Relaxed structures from a DFT study of Be on Si's site at the 90° Shockley partial in Si (Fd-3m)

They can include metastable forms and reference structures, such as a clean host or a free molecule. Learned potentials proposed many of the starting structures, and made any amorphous part.

The defect in the dipole's cell (BeSi575, charge -1, net moment 1 μB), relaxed in r2SCAN:
576
Lattice="18.8433 -18.9121 -0.0004 21.0148 18.9121 -0.0003 0 0 15.3992" pbc="T T T"
Si 16.448 -12.994 0.047
Si 23.08 -12.993 0.044
Si 18.664 -12.205 0.039
Si 25.253 -12.16 0.036
Si 11.929 -9.848 0.033
Si 14.168 -9.047 0
Si 9.705 -5.785 0.047
Si 32.945 6.664 0.049
Si 26.256 9.058 0.001
Si 28.494 9.861 0.034
Si 15.156 12.18 0.02
Si 21.748 12.213 0.037
Si 17.329 13.01 0.035
Si 23.964 12.999 0.048
Si 21.001 -16.152 0.102
Si 16.539 -15.355 0.089
Si 7.473 -6.652 0.052
Si 9.695 -3.369 0.068
Si 31.776 -2.87 0.108
Si 5.061 -2.747 0.109
Si 35.339 2.752 0.096
Si 8.647 2.896 0.128
Si 30.72 3.39 0.068
Si 4.335 3.567 0.102
Si 30.712 5.802 0.05
Si 17.216 15.364 0.081
Si 23.863 15.359 0.091
Si 19.397 16.163 0.091
Si 37.892 -0.396 0.167
Si 2.471 0.402 0.191
Si 35.607 0.388 0.201
Si 4.731 -0.392 0.261
Si 31.302 -0.595 0.53
Si 9.091 0.618 0.533
Si 11.363 0.628 1.422
Si 29.052 -0.621 1.455
Si 15.753 -0.395 1.688
Si 24.678 0.405 1.708
Si 26.37 -5.928 1.844
Si 26.433 -3.591 1.809
Si 13.152 -3.472 1.822
Si 19.906 -3.54 1.826
Si 28.645 -2.906 1.791
Si 15.454 -2.74 1.817
Si 22.143 -2.735 1.817
Si 22.419 -0.385 1.76
Si 18.018 0.394 1.75
Si 18.292 2.744 1.812
Si 24.976 2.752 1.825
Si 11.777 2.91 1.782
Si 20.529 3.549 1.825
Si 27.275 3.485 1.833
Si 13.993 3.595 1.8
Si 14.054 5.934 1.84
Si 15.293 -9.838 1.929
Si 21.945 -9.846 1.917
Si 28.521 -9.799 1.864
Si 17.525 -9.054 1.917
Si 24.141 -9.04 1.906
Si 30.739 -6.79 1.861
Si 17.562 -6.691 1.875
Si 24.165 -6.696 1.866
Si 13.086 -5.852 1.878
Si 19.795 -5.9 1.866
Si 20.633 5.909 1.864
Si 27.338 5.866 1.885
Si 16.259 6.706 1.861
Si 22.867 6.7 1.875
Si 9.686 6.798 1.859
Si 16.278 9.051 1.899
Si 22.897 9.064 1.916
Si 11.905 9.807 1.865
Si 25.129 9.848 1.93
Si 18.474 9.858 1.912
Si 17.683 -16.144 2.02
Si 19.882 -15.352 2.018
Si 13.087 -13.017 1.98
Si 19.781 -12.996 1.97
Si 15.314 -12.21 1.967
Si 21.979 -12.201 1.962
Si 10.814 -9.023 1.959
Si 10.827 -6.618 1.96
Si 32.914 -5.975 1.958
Si 6.315 -5.884 1.982
Si 32.85 -3.641 2.022
Si 6.241 -3.512 2.02
Si 34.98 -2.755 2.029
Si 8.463 -2.647 2.029
Si 31.952 2.661 2.026
Si 5.435 2.769 2.037
Si 34.173 3.522 2.015
Si 7.565 3.66 2.04
Si 7.507 5.991 1.967
Si 29.595 6.635 1.964
Si 29.608 9.039 1.962
Si 18.432 12.213 1.953
Si 25.103 12.22 1.967
Si 20.631 13.006 1.966
Si 20.519 15.363 2.01
Si 22.719 16.153 2.021
Si 1.386 -0.4 2.101
Si 38.982 0.405 2.088
Si 34.601 -0.408 2.189
Si 5.802 0.422 2.208
Si 8.083 -0.31 2.391
Si 32.322 0.323 2.387
Si 12.38 -0.303 3.418
Si 28.05 0.311 3.444
Si 25.758 -0.396 3.607
Si 14.677 0.405 3.59
Si 29.65 -3.747 3.74
Si 16.556 -3.538 3.749
Si 23.207 -3.53 3.747
Si 18.819 -2.75 3.747
Si 25.429 -2.741 3.725
Si 12.027 -2.645 3.74
Si 19.09 -0.398 3.686
Si 21.345 0.409 3.691
Si 15.002 2.749 3.717
Si 28.4 2.656 3.748
Si 21.614 2.761 3.749
Si 17.225 3.538 3.741
Si 10.773 3.757 3.733
Si 18.638 -9.842 3.847
Si 25.226 -9.825 3.836
Si 27.423 -9.05 3.791
Si 14.169 -9.047 3.85
Si 20.853 -9.048 3.837
Si 14.199 -6.666 3.808
Si 20.887 -6.69 3.796
Si 27.427 -6.73 3.773
Si 29.646 -6.052 3.774
Si 16.454 -5.901 3.795
Si 23.102 -5.887 3.786
Si 23.875 3.549 3.755
Si 17.326 5.896 3.781
Si 23.972 5.912 3.798
Si 10.78 6.062 3.771
Si 12.999 6.738 3.77
Si 19.541 6.7 3.793
Si 26.227 6.679 3.814
Si 13.002 9.058 3.791
Si 19.569 9.059 3.833
Si 15.198 9.837 3.831
Si 21.784 9.851 3.846
Si 21.001 -16.152 3.95
Si 16.549 -15.349 3.94
Si 16.453 -12.989 3.898
Si 23.08 -12.992 3.894
Si 18.668 -12.202 3.89
Si 25.254 -12.159 3.885
Si 11.929 -9.847 3.883
Si 7.472 -6.651 3.903
Si 9.705 -5.784 3.897
Si 9.695 -3.368 3.918
Si 30.73 3.381 3.92
Si 30.717 5.798 3.899
Si 32.948 6.666 3.901
Si 26.254 9.06 3.853
Si 28.493 9.863 3.885
Si 15.165 12.172 3.878
Si 21.748 12.212 3.886
Si 17.338 13.004 3.888
Si 23.964 12.999 3.897
Si 17.236 15.357 3.943
Si 23.862 15.36 3.939
Si 19.412 16.163 3.948
Si 31.778 -2.885 3.969
Si 5.06 -2.747 3.956
Si 37.935 -0.391 4.034
Si 2.469 0.402 4.032
Si 35.352 2.759 3.952
Si 8.646 2.896 3.977
Si 4.335 3.567 3.951
Si 4.729 -0.391 4.104
Si 35.677 0.403 4.089
Si 31.336 -0.607 4.385
Si 9.089 0.618 4.383
Si 29.073 -0.617 5.296
Si 11.361 0.627 5.271
Si 15.754 -0.395 5.542
Si 28.654 -2.9 5.644
Si 22.428 -0.385 5.61
Si 18.019 0.395 5.608
Si 24.691 0.404 5.558
Si 11.777 2.909 5.632
Si 13.993 3.595 5.65
Si 28.521 -9.799 5.714
Si 30.738 -6.787 5.711
Si 17.562 -6.69 5.725
Si 24.168 -6.693 5.716
Si 13.086 -5.852 5.729
Si 19.795 -5.899 5.716
Si 26.374 -5.924 5.694
Si 26.439 -3.585 5.657
Si 13.152 -3.471 5.673
Si 19.907 -3.539 5.677
Si 15.454 -2.74 5.668
Si 22.143 -2.734 5.668
Si 18.291 2.745 5.664
Si 24.981 2.751 5.674
Si 20.528 3.549 5.679
Si 27.282 3.482 5.683
Si 14.054 5.933 5.691
Si 20.633 5.91 5.716
Si 27.341 5.863 5.734
Si 16.26 6.702 5.71
Si 22.866 6.7 5.729
Si 9.685 6.797 5.708
Si 11.904 9.809 5.713
Si 13.09 -13.016 5.831
Si 19.785 -12.993 5.82
Si 15.317 -12.208 5.817
Si 21.982 -12.198 5.812
Si 15.295 -9.837 5.779
Si 21.948 -9.843 5.767
Si 17.526 -9.053 5.767
Si 10.814 -9.022 5.809
Si 24.144 -9.037 5.756
Si 10.828 -6.617 5.81
Si 32.917 -5.98 5.81
Si 6.314 -5.882 5.832
Si 7.506 5.991 5.817
Si 29.599 6.633 5.812
Si 16.281 9.046 5.75
Si 29.609 9.038 5.809
Si 22.896 9.064 5.768
Si 25.128 9.849 5.782
Si 18.476 9.854 5.763
Si 18.437 12.209 5.808
Si 25.102 12.22 5.818
Si 20.635 13.003 5.818
Si 17.691 -16.141 5.873
Si 19.887 -15.349 5.868
Si 32.855 -3.648 5.883
Si 6.238 -3.51 5.87
Si 34.985 -2.757 5.879
Si 8.462 -2.647 5.879
Si 39.018 0.411 5.948
Si 31.959 2.655 5.88
Si 5.433 2.769 5.887
Si 34.178 3.524 5.868
Si 7.564 3.659 5.889
Si 20.528 15.359 5.865
Si 22.725 16.152 5.873
Si 1.408 -0.399 5.955
Si 34.621 -0.407 6.043
Si 5.795 0.421 6.057
Si 8.079 -0.31 6.24
Si 32.34 0.316 6.246
Si 12.377 -0.304 7.267
Si 28.077 0.311 7.302
Si 14.673 0.405 7.439
Si 19.103 -0.399 7.54
Si 25.781 -0.395 7.455
Si 21.366 0.406 7.549
Si 27.424 -9.048 7.641
Si 20.889 -6.688 7.646
Si 27.431 -6.727 7.623
Si 29.649 -6.046 7.625
Si 16.456 -5.899 7.645
Si 23.104 -5.884 7.636
Si 29.663 -3.739 7.593
Si 16.559 -3.537 7.6
Si 23.212 -3.527 7.596
Si 18.823 -2.749 7.6
Si 25.435 -2.738 7.575
Si 12.026 -2.645 7.589
Si 15.001 2.749 7.567
Si 28.412 2.658 7.598
Si 21.62 2.759 7.6
Si 17.223 3.54 7.592
Si 23.882 3.543 7.608
Si 10.772 3.757 7.583
Si 17.325 5.897 7.633
Si 23.976 5.908 7.649
Si 10.779 6.062 7.621
Si 12.998 6.74 7.62
Si 19.54 6.7 7.645
Si 13 9.061 7.641
Si 16.456 -12.987 7.748
Si 23.081 -12.992 7.744
Si 18.67 -12.2 7.739
Si 25.254 -12.158 7.736
Si 11.931 -9.846 7.733
Si 18.64 -9.84 7.697
Si 25.227 -9.824 7.686
Si 14.17 -9.045 7.7
Si 20.855 -9.047 7.687
Si 14.201 -6.664 7.658
Si 9.704 -5.784 7.747
Si 30.72 5.798 7.746
Si 26.23 6.674 7.665
Si 19.569 9.059 7.685
Si 26.255 9.057 7.702
Si 15.199 9.833 7.68
Si 21.784 9.852 7.698
Si 28.493 9.863 7.733
Si 15.167 12.165 7.729
Si 21.748 12.213 7.739
Si 17.338 13.003 7.738
Si 23.964 13 7.749
Si 21.001 -16.151 7.802
Si 16.552 -15.347 7.79
Si 7.472 -6.651 7.751
Si 9.694 -3.368 7.767
Si 31.792 -2.882 7.827
Si 5.06 -2.746 7.809
Si 35.358 2.759 7.804
Si 8.645 2.896 7.827
Si 30.742 3.384 7.775
Si 4.335 3.567 7.802
Si 32.951 6.667 7.752
Si 17.234 15.355 7.798
Si 23.863 15.36 7.793
Si 19.411 16.161 7.796
Si 37.952 -0.391 7.876
Si 2.47 0.403 7.893
Si 35.705 0.404 7.934
Si 4.73 -0.391 7.961
Si 9.087 0.618 8.232
Si 31.389 -0.599 8.263
Si 29.123 -0.621 9.144
Si 11.359 0.627 9.121
Si 15.752 -0.395 9.389
Si 24.741 0.396 9.427
Si 26.375 -5.922 9.543
Si 26.448 -3.584 9.504
Si 13.151 -3.471 9.522
Si 19.914 -3.537 9.528
Si 28.661 -2.898 9.498
Si 15.454 -2.74 9.517
Si 22.154 -2.733 9.521
Si 22.459 -0.386 9.469
Si 18.016 0.395 9.453
Si 18.292 2.745 9.513
Si 24.993 2.747 9.527
Si 11.776 2.909 9.482
Si 20.529 3.55 9.527
Si 27.293 3.474 9.538
Si 13.991 3.595 9.499
Si 14.053 5.934 9.54
Si 15.297 -9.834 9.629
Si 21.948 -9.844 9.617
Si 28.52 -9.798 9.564
Si 17.529 -9.051 9.617
Si 24.144 -9.037 9.606
Si 30.737 -6.783 9.564
Si 17.566 -6.688 9.575
Si 24.17 -6.692 9.565
Si 13.086 -5.851 9.578
Si 19.8 -5.897 9.567
Si 20.633 5.91 9.565
Si 27.346 5.858 9.585
Si 16.259 6.705 9.562
Si 22.867 6.7 9.577
Si 9.685 6.798 9.558
Si 16.278 9.049 9.604
Si 22.897 9.064 9.617
Si 11.902 9.813 9.564
Si 25.129 9.848 9.631
Si 18.474 9.857 9.615
Si 17.686 -16.143 9.725
Si 19.884 -15.351 9.72
Si 13.096 -13.014 9.68
Si 19.783 -12.994 9.671
Si 15.319 -12.204 9.667
Si 21.981 -12.199 9.663
Si 10.815 -9.021 9.658
Si 10.827 -6.617 9.66
Si 32.918 -5.982 9.656
Si 6.315 -5.883 9.683
Si 6.24 -3.512 9.721
Si 34.968 -2.754 9.722
Si 8.463 -2.647 9.729
Si 31.976 2.632 9.718
Si 5.434 2.769 9.737
Si 34.175 3.527 9.714
Si 7.564 3.66 9.74
Si 7.506 5.991 9.667
Si 29.6 6.637 9.658
Si 29.609 9.04 9.657
Si 18.433 12.211 9.66
Si 25.103 12.22 9.668
Si 20.631 13.005 9.669
Si 20.523 15.362 9.717
Si 22.722 16.153 9.726
Si 32.841 -3.659 9.752
Si 1.397 -0.399 9.813
Si 38.999 0.407 9.81
Si 34.624 -0.399 9.861
Si 5.799 0.422 9.91
Si 8.081 -0.31 10.092
Si 32.367 0.303 10.16
Si 12.377 -0.303 11.116
Si 28.209 0.291 11.194
Si 25.859 -0.406 11.326
Si 14.673 0.406 11.288
Si 29.677 -3.731 11.446
Si 16.559 -3.537 11.448
Si 23.225 -3.526 11.448
Si 18.822 -2.749 11.446
Si 25.455 -2.741 11.431
Si 12.026 -2.645 11.439
Si 19.097 -0.398 11.383
Si 21.357 0.407 11.386
Si 15.001 2.749 11.416
Si 21.62 2.76 11.447
Si 17.224 3.54 11.441
Si 10.773 3.757 11.433
Si 18.639 -9.841 11.547
Si 25.226 -9.826 11.536
Si 14.17 -9.044 11.549
Si 20.855 -9.047 11.537
Si 27.421 -9.048 11.49
Si 14.201 -6.664 11.508
Si 20.893 -6.688 11.496
Si 27.429 -6.728 11.472
Si 29.64 -6.035 11.474
Si 16.456 -5.899 11.494
Si 23.109 -5.884 11.487
Si 28.437 2.654 11.45
Si 23.883 3.545 11.453
Si 17.325 5.897 11.482
Si 23.976 5.909 11.497
Si 10.779 6.062 11.471
Si 12.998 6.74 11.469
Si 19.54 6.701 11.494
Si 26.231 6.675 11.512
Si 13 9.06 11.489
Si 19.568 9.06 11.535
Si 15.195 9.839 11.534
Si 21.784 9.852 11.546
Si 16.541 -15.353 11.642
Si 16.451 -12.992 11.598
Si 23.08 -12.993 11.594
Si 18.666 -12.203 11.59
Si 25.253 -12.159 11.586
Si 11.932 -9.844 11.582
Si 7.473 -6.652 11.602
Si 9.705 -5.785 11.597
Si 9.695 -3.369 11.617
Si 31.757 -2.764 11.62
Si 30.749 3.4 11.599
Si 30.723 5.807 11.59
Si 32.951 6.671 11.597
Si 26.256 9.057 11.551
Si 28.494 9.861 11.583
Si 15.158 12.173 11.583
Si 21.748 12.213 11.588
Si 17.33 13.01 11.589
Si 23.964 13 11.598
Si 17.222 15.363 11.641
Si 23.863 15.36 11.642
Si 19.402 16.163 11.649
Si 21.001 -16.152 11.653
Si 5.06 -2.747 11.659
Si 37.919 -0.393 11.743
Si 2.47 0.402 11.744
Si 35.345 2.75 11.652
Si 8.646 2.896 11.677
Si 4.334 3.567 11.652
Si 4.73 -0.391 11.811
Si 35.651 0.39 11.794
Be 31.379 -0.617 11.958
Si 9.089 0.618 12.083
Si 11.361 0.628 12.971
Si 29.218 -0.604 13.118
Si 15.752 -0.395 13.238
Si 24.715 0.398 13.243
Si 22.442 -0.386 13.3
Si 18.017 0.395 13.3
Si 11.777 2.91 13.331
Si 13.992 3.596 13.349
Si 28.519 -9.799 13.412
Si 30.733 -6.787 13.404
Si 17.562 -6.692 13.424
Si 24.173 -6.691 13.417
Si 13.086 -5.851 13.428
Si 19.796 -5.9 13.415
Si 26.379 -5.919 13.395
Si 26.463 -3.58 13.365
Si 13.152 -3.471 13.372
Si 19.91 -3.54 13.375
Si 28.677 -2.879 13.352
Si 15.454 -2.74 13.366
Si 22.149 -2.735 13.365
Si 18.292 2.745 13.362
Si 24.991 2.747 13.37
Si 20.529 3.55 13.375
Si 27.292 3.478 13.376
Si 14.053 5.934 13.389
Si 20.633 5.91 13.414
Si 27.345 5.86 13.431
Si 16.259 6.704 13.412
Si 22.867 6.7 13.425
Si 9.684 6.798 13.408
Si 11.901 9.81 13.412
Si 13.08 -13.028 13.528
Si 19.782 -12.994 13.521
Si 15.308 -12.215 13.516
Si 21.98 -12.199 13.513
Si 15.292 -9.842 13.479
Si 21.948 -9.844 13.467
Si 17.524 -9.056 13.467
Si 10.815 -9.022 13.508
Si 24.144 -9.036 13.456
Si 10.828 -6.617 13.51
Si 32.901 -5.955 13.504
Si 6.315 -5.884 13.532
Si 32.807 -3.62 13.529
Si 7.506 5.991 13.516
Si 29.601 6.634 13.507
Si 16.278 9.049 13.452
Si 29.61 9.037 13.509
Si 22.897 9.064 13.466
Si 25.13 9.848 13.48
Si 18.473 9.858 13.463
Si 18.432 12.213 13.506
Si 25.103 12.22 13.517
Si 20.631 13.004 13.518
Si 17.685 -16.143 13.573
Si 19.883 -15.351 13.569
Si 6.241 -3.512 13.57
Si 34.946 -2.748 13.566
Si 8.463 -2.647 13.579
Si 31.923 2.655 13.572
Si 5.435 2.768 13.587
Si 34.155 3.507 13.563
Si 7.565 3.659 13.59
Si 20.522 15.36 13.564
Si 22.72 16.152 13.574
Si 1.396 -0.4 13.661
Si 34.48 -0.415 13.696
Si 38.998 0.408 13.656
Si 32.105 0.297 13.846
Si 5.8 0.421 13.759
Si 8.082 -0.31 13.942
Si 12.379 -0.303 14.966
Si 28.04 0.309 14.997
Si 14.674 0.406 15.138
Si 19.097 -0.399 15.23
Si 25.754 -0.398 15.165
Si 21.357 0.407 15.231
Si 27.423 -9.05 15.341
Si 20.887 -6.691 15.345
Si 27.429 -6.731 15.323
Si 29.648 -6.057 15.326
Si 16.455 -5.901 15.344
Si 23.102 -5.887 15.335
Si 29.657 -3.754 15.295
Si 16.558 -3.537 15.297
Si 23.21 -3.531 15.296
Si 18.822 -2.75 15.295
Si 25.432 -2.743 15.273
Si 12.027 -2.644 15.289
Si 15.001 2.749 15.266
Si 28.396 2.654 15.305
Si 21.619 2.76 15.295
Si 17.224 3.539 15.29
Si 23.882 3.545 15.299
Si 10.774 3.758 15.283
Si 17.325 5.896 15.331
Si 23.976 5.909 15.345
Si 10.78 6.063 15.32
Si 12.999 6.74 15.319
Si 19.54 6.701 15.343
Si 13 9.061 15.338
Si 18.636 -9.844 15.396
Si 25.226 -9.826 15.386
Si 20.852 -9.05 15.386
Si 14.2 -6.666 15.357
Si 26.23 6.676 15.359
Si 19.568 9.06 15.383
Si 15.194 9.843 15.379
Si 21.784 9.852 15.396
